crystal; case; theory; remark; result
bare NiSi(010), in the setting Pnma, whose b is the shortest axis; W atom (bonded to O and 4 Cl, and to Si and Ni of the surface) of intact adsorbed WOCl4, coverage 0.89 per nm²; r2SCAN+rVV10; "the thin slab distorts; the surface is metastable, as it has a lower form; at best metastable, as a reacted form is lower"; "length of the W–O bond 1.82 angstrom; shortest W–Cl bond length 2.31 angstrom; W-Cl bond length (max) 2.61 angstrom; d(W–Si_surf) 2.52 angstrom; d(W–Ni_surf) 2.71 angstrom; z coordinate relative to the highest non-hydrogen atom of the slab without adsorbate 2.0 angstrom"
hydroxylated α-Al2O3(0001), with 15.3 bridging OH per nm²; W atom (bonded to O and 4 F, and to O of the surface) of intact adsorbed WOF4, coverage 0.73 per nm²; r2SCAN+rVV10; -; "length of the W–O bond 1.68 angstrom; shortest W–F bond length 1.86 angstrom; W-F bond length (max) 1.89 angstrom; d(W–O_surf) 2.29 angstrom; z coordinate relative to the highest non-hydrogen atom of the slab without adsorbate 2.6 angstrom"
(101) face of alpha-cristobalite SiO2 carrying 4.9 hydroxyls per square nanometre as single silanols; "W atom (in Cl3HOW; bonded to O and 3 Cl, and to 2 O of the surface) of the adsorbed product of the step O-WCl4* + H2O → O-WCl3(OH)* + HCl (earlier: WCl5 binds at O-H and loses Cl as HCl), coverage 0.61 per nm²"; r2SCAN+rVV10; the product may have lower forms; "length of the W–O bond 1.85 angstrom; shortest W–Cl bond length 2.26 angstrom; W-Cl bond length (max) 2.43 angstrom; length of the shortest bond from tungsten to surface oxygen 1.87 angstrom; longest adsorbate–surface W–O bond 2.30 angstrom; z coordinate relative to the highest non-hydrogen atom of the slab without adsorbate 1.2 angstrom"